Calculated properties

r²SCAN gives BaHfAg4 in Pmma an E_form of -0.16 eV/atom. r2SCAN+rVV10 gives RbTlGe₂Te₃ in P2₁3 an E_form of -0.35 eV/atom.